First-principles data

Compound	Symmetry	Case	Theory	Remark	Result
YIrAl	P-62m	-	DFT-HSE06	doubtful: it includes the strain energy of another functional's geometry	ΔHf -1.01 eV/atom
N	Cmcm, No. 63	-	rev-vdW-DF2	-	orientationally averaged effective hole mass (harmonic average) 6.346 m_e
TaVP2O10	P4mm	at 2 GPa	DFT-PBEsol	-	calculated band gap 1.38 eV
C2N2O6S2	C2/c, No. 15	at 6 GPa	PET-OMat-S+D3(BJ) (machine-learned potential)	-	wavenumber of the lowest-lying optical phonon at the Brillouin zone centre (negative if imaginary) 80.72 1/cm
W2Au10Zn3Pd	Amm2, No. 38	-1% biaxial strain in the (001) plane	DFT-r2SCAN	-	mean atomic volume 16.4 Å³ per atom
C20H20F6O4PS12	P-1, No. 2	at 1.5 GPa	DFT-r2SCAN	-	density of states within about 0.4 eV of the Fermi energy 0.062 states/eV per atom
PdNiSn2	P2_1/m, No. 11	at 6 GPa	DFT (LDA)	-	density of states within about 0.2 eV of the Fermi energy 0.304 states/eV per atom
Ta3Y2S6	R32	on the lattice of Ta3In2S6	DFT-PBEsol	-	density of states within about 0.4 eV of the Fermi energy 0.564 states/eV per atom